Simulation summary

zinc-blende beryllium selenide (F4̄3m) was studied in GGA-PBEsol, where its directionally averaged hole effective mass (harmonic mean) equals 0.351 m_0.
NaCl-type magnesium telluride was studied in HSE06 (remark: doubtful), where its directionally averaged hole effective mass (harmonic mean) equals 0.420 m_0.
Within r²SCAN, Al₄In₄PNAs₆ (I4̄2m) is found to have a directionally averaged hole effective mass (harmonic mean) of 0.185 m_0 and an energy of mixing ΔE_mix (reference states: In₂Al₂PAs₃ and In₂Al₂NAs₃, both in space group P4̄m2) of -5.961 meV atom⁻¹.
PtSn₂Se₆ (P3̄1m) was studied in r2SCAN+rVV10, where its directionally averaged hole effective mass (harmonic mean) equals 0.375 m_0, its Hill shear modulus equals 19.15 GPa, its polycrystalline Young's modulus (Hill) equals 48.14 GPa, its elastic modulus C11 equals 123.8 GPa, its elastic modulus C12 equals 29.58 GPa and its elastic modulus C13 equals 13.28 GPa.